First-principles data

am-InGaZnO4, O atom (bonded to 2 In, 1 Ga and 1 Zn; 3.99 Å from the defect) at interstitial H (charge -1; as a hydroxyl; nearest metals Zn at 2.2 Å, Zn at 2.4 Å, In at 2.8 Å, Ga at 2.9 Å and Zn at 3.1 Å) by r²SCAN (remark: not checked against measurements; a learned potential made the glass; metals trap two of the electrons, and in HSE06 such forms are almost never as stable as charge +1; includes a lasting rearrangement of the glass; without the cell's charged background, about 0.2 eV higher per unit of positive charge; with the core hole its sign may differ) -> initial-state O 1s binding-energy shift (relative to its element's mean in the defect-free film) -0.30 eV, initial-state O 1s binding-energy shift (relative to the same atom without the defect) -0.63 eV